DFT results

When Pt on Al's site in wurtzite AlN (P63mc) (charge +2, spin 1/2, about Cs symmetry, nucleus: Al with 4 N at 1.86 to 1.95 Å, 3.23 Å from the atom with the most spin, mean of 2 alike) is calculated with DD-PBE0 on HSE06 geometries, the ²⁷Al C_Q is 7.08 MHz and the Voronoi atomic spin population ρ is 0.007 electrons.